We ran r2SCAN meta-GGA on Mn replacing Fe (MnFe) (site 2 of 5) in Fe5Co2Ni [R3m] (sublattice concentration 1/20) and found that its density of states within about 0.4 eV of the Fermi level is 0.645 states/eV per atom, its spin polarisation near the Fermi level is -55.58 %, its net spin moment of the cell is 75.23 μB and its largest spin moment on one atom is 3.587 μB.